Sb$_4$S$_3$SeTe$_2$ (R3m) | vdW-DF3-opt2 (remark: doubtful: it includes the strain energy of another functional's geometry) | ΔH$_f$ -0.23 eV/atom
InGa4SbP4 (Cm) | PET-MAD-S 1.6+D3(BJ) (machine-learned potential) | ΔH$_f$ -0.39 eV/atom